{"formula": "the (1 1 10)[1-10] symmetric tilt grain boundary in C11b MoSi2", "xc": "r²SCAN", "remark": "not checked against measurements", "grain boundary energy [J/m²]": 2.257, "excess volume per area [Å]": 0.29}
{"formula": "substitutional fluorine impurity (F_O) in amorphous In-Ga-Zn-O of composition In:Ga:Zn = 5:1:3", "case": "average over sites, Fermi energy at the conduction band bottom, with respect to ½F2 and ½O2", "xc": "HISS", "remark": "a learned potential made the glass; not checked against measurements; some sites trap no further electrons; some of its traps are shallow in r2SCAN, and may ionise in a larger cell", "formation energy (charge -1) [eV]": 0.74}
{"formula": "the transition state of the gas-phase protolysis Al(CH3)2Cl + HI → Al(CH3)ClI + CH4", "case": "singlet path", "xc": "ωB97X-D3(BJ)", "H-C distance (forming bond) [Å]": 1.70, "H-C Mayer bond order (forming bond)": 0.17}
{"formula": "near-interface O vacancy in Al2O3/Al0.25Ga0.75N(0001)", "case": "0.8 Å into the amorphous Al2O3 from interface 1, the Ga face, (0001), of Al0.25Ga0.75N against Al2O3, total charge 0, reaction: the O vacancy + H2 → 2 H on its cations", "xc": "r²SCAN", "remark": "one path at one site in one model; an end point may not be fully relaxed; more than one step, with one saddle converged; the path dips below its end; the products have a lower arrangement; only H's modes are counted; not checked against measurements", "zero-point correction to the forward barrier (with hydrogen) [eV]": -0.133, "zero-point correction to the forward barrier (with deuterium) [eV]": -0.094, "zero-point correction to the reverse barrier (with hydrogen) [eV]": -0.135, "zero-point correction to the reverse barrier (with deuterium) [eV]": -0.095, "zero-point correction to the reaction energy (with hydrogen) [eV]": 0.002, "zero-point correction to the reaction energy (with deuterium) [eV]": 0.002}
{"formula": "gas-phase reaction LiH → Li + H", "xc": "a collision-limit estimate on PBE0-D3(BJ)", "remark": "not checked against measurements", "log10 of an upper bound on the high-pressure rate constant in s⁻¹ (200 °C)": -8.9, "log10 of an upper bound on the high-pressure rate constant in s⁻¹ (300 °C)": -4.7, "log10 of an upper bound on the high-pressure rate constant in s⁻¹ (400 °C)": -1.8}
{"formula": "Th at the Ir(111)/β-Si3N4(0001) coincidence interface", "case": "solute occupying an Ir site 0.9 Å from the interface plane, one per 1.60 nm², surface cells matched 25:3, rotated by 30°, Si3N4 strained 3.2% and 3.2%", "xc": "r²SCAN", "remark": "not checked against measurements; an idealized interface, with no sites tried inside the Si3N4", "segregation energy from a substitutional site in bulk Ir (negative if bound) [eV]": -4.10}
{"formula": "elementary step NH3* → NH2* + H* on Ru(0001) precovered with 1.3 cyclopentadienyl groups per nm²", "case": "A = 1.59 nm²", "xc": "harmonic transition-state theory on RPBE//rev-vdW-DF2", "remark": "any barrier to entering the layer is left out", "log10 of the reaction probability per collision from the gas (300 °C, if the layer doesn't block it)": -8.8}
{"formula": "CH3NCH surface species on a TaSi2(10-12) slab with silicon termination", "xc": "r2SCAN+rVV10//rev-vdW-DF2", "remark": "the same calculation in rev-vdW-DF2 missed its lab check", "formation energy (against CH4(g), NH3(g) and H2(g)) [eV]": 1.86}
{"formula": "polar orthorhombic (Pca21) Hf0.5Zr0.5O2 with Ti on 12.5% of the cation sites", "case": "(001) film at 0% biaxial strain, one quasi-random Hf14Zr14Ti4O64 cell, single domain, axis 1 the long one and 3 along the polarization as counted from fluorite", "xc": "r²SCAN", "remark": "not checked against measurements", "elastic constant C44 [GPa]": 83, "elastic constant C55 [GPa]": 66, "elastic constant C66 [GPa]": 113}
{"formula": "O-vacancy defect with NH added, near the a-Al2O3/a-InGaZnO4 heterointerface", "case": "d_int = 0.2 Å (in a-InGaZnO4, from interface #1)", "xc": "r²SCAN", "remark": "one site in one model; a lower structure may be missing; the passivant doesn't stay bonded at the defect; includes a wider rearrangement of the stack; not checked against measurements", "binding energy (positive if bound) relative to a free NH radical (Fermi level at the VBM of amorphous InGaZnO4) [eV]": 4.12}
{"formula": "clean (110) facet of W", "case": "Hf(NO3)4 adsorbed on a full inhibitor layer of (dimethylamino)trimethylsilane (bound by SiMe3(NMe2) → SiC5H14N* + ½ H2; 2.0 per nm²), supercell area of 1.48 nm²", "xc": "transition-state theory on r2SCAN+rVV10", "remark": "not checked against measurements; the adsorbed precursor is ionized, so this holds only at about one per cell; with estimated vibrations", "Arrhenius activation energy of molecular desorption (250 °C) [eV]": 0.99, "log10 of the prefactor of molecular desorption in s⁻¹ (250 °C)": 17.7, "log10 of the rate constant of molecular desorption in s⁻¹ (150 °C)": 5.8, "log10 of the rate constant of molecular desorption in s⁻¹ (250 °C)": 8.1, "log10 of the rate constant of molecular desorption in s⁻¹ (350 °C)": 9.6}
{"formula": "Al3Ni", "sg": "Pnma", "case": "Al on Ni's site paired with interstitial Ni, lowest such form found", "xc": "RPBE + dilute-defect thermodynamics", "remark": "not checked against measurements", "effective (Arrhenius) formation energy at 300 °C (stoichiometric crystal) [eV]": 1.84, "effective (Arrhenius) formation energy at 300 °C (0.2 at.% excess Al) [eV]": 1.52, "effective (Arrhenius) formation energy at 300 °C (0.2 at.% excess Ni) [eV]": 2.08}